Computed values

double perovskite Cs2CuSbBr6, temperature: 300, carriers: electrons, doping: 19 by r2SCAN → relative contribution of polar optical phonons to electron scattering in the pure crystal at 300 K 97 %, intrinsic electron–polar-phonon scattering rate at 300 K 157.4 per ps, electron deformation potential 2.4 eV, ε_inf specified in the AMSET settings 6.5, zero-frequency dielectric constant ε(0) given to AMSET 23.3